HSE06 gives an isolated sheet of Hf2TiSnS8 (P2/m, #10) (N = 2 layers) a calculated VBM–CBM gap of 1.21 eV. r²SCAN gives Cd substituting for Au (next to 5 In and 3 Sn) in Au2In3Sn (R-3m) (8.33% Cd) a lattice parameter along the a axis of 4.668 Å, a lattice parameter c of 46.57 Å, a doped-site bond distance d_avg, averaged over the 8 nearest neighbours of 2.961 Å and a change in cell volume per atom of 1.326 %.